Simulation summary

[DFT-r2SCAN] tetragonal ZnRe2Hf3 in No. 123: electronic density of states at the Fermi level N(E_F) = 0.58 per eV per atom